amorphous InGaZnO4 cooled from the melt at 3 K/ps, O atom (bonded to 1 In, 1 Ga and 1 Zn; 3.71 Å from the defect) at an O vacancy (charge 0; the missing O was bonded to 3 In; nearest metals In at 1.7 Å, In at 2.1 Å, In at 2.4 Å, Ga at 2.9 Å and Ga at 3.5 Å) by r²SCAN (remark: such values missed their lab check; a learned potential made the glass) -> quadrupole coupling C_Q of ¹⁷O -4.23 MHz, field-gradient asymmetry η 0.76